AlInAs2(112) [zincblende (110)]/ZnSnP2(110) interface, lattice match 4
functional: r2SCAN+rVV10
remark: not checked against measurements
band offset VBM(film) − VBM(substrate): 0.17 eV
band offset CBM(film) − CBM(substrate): 0.01 eV

P63/mmc VP(10-10) on P6322 CaTa4O11(10-12)
functional: r2SCAN+rVV10
minimum interfacial distance: 1.80 Å
interfacial dipole: 0.17 eV

Ca(111) on V-ended V3Si(001) (A15 structure)
functional: r2SCAN+rVV10
reversible work per unit area to separate the interface into two free surfaces: 2.09 J m-2
contact angle: 0 deg
equilibrium interface separation deq: 2.04 Å

Ba0.5Pb0.5SnO3/LaLuO3 on BaSnO3(001)
functional: a dielectric-dependent hybrid + spin-orbit coupling
band offset VBM(first layer) − VBM(second layer): -0.393 eV
calculated bandgap of the first layer: 2.958 eV
calculated bandgap of the second layer: 6.608 eV

Sb(0001) on LaOBr(001) (matlockite structure)
functional: r2SCAN+rVV10
remark: this method failed a lab check: a work of adhesion's change between two substrates
reversible work per unit area to separate the interface into two free surfaces: 0.19 J m-2
metal–substrate work of adhesion Wa (not exceeding 2σ_metal): 0.19 J m-2
contact angle: 112 deg

P21/c La2Si2O7(001) on I41/amd CaCrO4(110)
functional: r2SCAN+rVV10
work per unit area to separate the interface into two free surfaces: 0.81 J m-2
minimum interfacial distance: 2.24 Å
interfacial dipole: -0.65 eV

NiS(11-20)/Li3NbO4(110) junction
functional: r2SCAN+rVV10
minimum interfacial distance: 1.90 Å
interfacial dipole: 1.35 eV

MgF2(100)/TlI(010) interface
functional: r2SCAN+rVV10 with HSE06 band edges
band offset VBM(film) − VBM(substrate): -5.84 eV

interface between Ta(110) and MgTiO3(10−14)
functional: r2SCAN+rVV10
equilibrium interface separation deq: 1.41 Å

V(100) on Te(10-10)
functional: r2SCAN+rVV10 with HSE06 band edges
remark: this method failed a lab check: a barrier's change between two metals on one substrate
electron injection barrier: 0.30 eV
hole injection barrier: 0.11 eV

LaGaO3(100)/SrTiO3(110) interface
functional: r2SCAN+rVV10 with HSE06 band edges
remark: this method missed its lab check
band offset VBM(film) − VBM(substrate): -0.29 eV
band offset CBM(film) − CBM(substrate): 1.88 eV

PtSi(110)//Si0.5Ge0.5(111) interface, Sb on Ge/Si site, at a coverage of 1.25 × 10¹⁴ atoms cm⁻²
functional: hybrid DFT (HSE06)
remark: the Fermi level reaches a band edge; a lone dopant may differ; an idealized interface; the same calculation in r2SCAN failed its lab check
change in n-type Schottky barrier height (doped − undoped): -0.21 eV